Simulation summary

When substitutional arsenic on the selenium site in MgZn3Se4 (P-43m, cubic) (alloy with an ordered atomic arrangement) is calculated with r²SCAN, the Bader charge of the As atom in charge state +2 is -0.28 e, the Bader charge of the As atom in charge state 0 is -0.82 e and the Bader charge of the As atom in charge state -1 is -1.14 e.
When interstitial As in rhombohedral Bi2Se3 (R-3m) is calculated with r2SCAN+rVV10, the Bader charge of the As atom in charge state +3 is 0.68 e and the Bader charge of the As atom in charge state -1 is -0.13 e.